Simulation summary

Q: What does r2SCAN+rVV10 give for Mo(C6H6)2 adsorbed on amorphous SiO2 with 4.1 OH per nm² (coverage 0.69 per nm², intact) (remark: this method missed its lab check; one small patch, and a learned potential made the glass; the surface is metastable, as it has a lower form)?
A: The adsorbate binding energy Eb (more negative = stronger binding) is -1.07 eV.

Q: What does rev-vdW-DF2//r2SCAN+rVV10 give for hydroxylated α-Al₂O₃(0001) (15.3 bridging OH per nm²) with adsorbed ZrBr₄ (undissociated, 0.73 molecules/nm²) (remark: not checked against measurements)?
A: The adsorbate binding energy Eb (more negative = stronger binding) is -2.47 eV.

Q: What does ωB97M-V//r2SCAN+rVV10 give for SiMe3(NMe2) adsorbed on Si(100)-(2×1), with one H on each dimer atom (coverage 0.85 per nm², intact) (remark: not checked against measurements)?
A: The adsorbate binding energy Eb (more negative = stronger binding) is -0.53 eV.

Task: estimate the HSE06-D3//r2SCAN+rVV10 result for amorphous HfO₂ bearing 6.7 OH per nm², with adsorbed BF₃ (undissociated, 0.84 molecules/nm²) (remark: not checked against measurements; one small patch, and a learned potential made the glass; a bond of the surface opens).
Answer: adsorbate binding energy Eb (more negative = stronger binding) -1.94 eV

Q: What does rev-vdW-DF2 give for SiMeCl3 adsorbed on bare Ru(0001) (undissociated, 0.99 molecules/nm²) (remark: the same calculation in r2SCAN+rVV10 missed its lab check; at best metastable, as a reacted form is lower in r2SCAN+rVV10)?
A: The adsorbate binding energy Eb (more negative = stronger binding) is -0.66 eV.